Q: What does LDA give for an antimony dopant on a sulfur site (Sb$_{\mathrm{S}}$) (site 1 of 6) in HgCd$_5$S$_6$ in No. 156 (substituted fraction x = 1/18) (remark: doubtful: it includes the strain energy of another functional's geometry)?
A: The ΔE$_{sub}$ is 2.69 eV.

Task: estimate the SCAN result for ordered Ge$_{0.5}$Si$_{0.5}$O$_2$ in No. 14.
Answer: reciprocal of the direction-averaged inverse hole effective mass 1.302 m0

Q: What does LDA give for a two-dimensional crystal of SnSe$_2$?
A: The theoretical VBM–CBM gap is 0.66 eV.

Task: estimate the PBE+D3(BJ) result for Sn$_5$Li$_2$ in No. 127 (remark: doubtful).
Answer: density of states within about 0.4 eV of the Fermi energy 0.346 states/eV per atom